SnGeO4(100) slab in P-421m, no. 113, 9.2 Å thick film by HSE06@PBE => electron affinity χ 5.98 eV
BN in P-6m2, no. 187, C replacing N (C_{N}) (site 1 of 2), 1 out of 18 by rev-vdW-DF2 (remark: doubtful) => total magnetic moment per cell 1 Bohr magnetons
AgCu2(10-10) slab in P-3m1, no. 164, 11.7 Å thick film by DFT (r2SCAN) => work function 4.45 eV
graphite (C) in P63/mmc, neutral H interstitial, 36-atom cell by rVV10 (remark: doubtful: the moment doesn't fit the electron count, so bands are partly filled on this k-mesh) => total magnetic moment per cell 0.733 Bohr magnetons, max. atomic spin moment ms 0.055 Bohr magnetons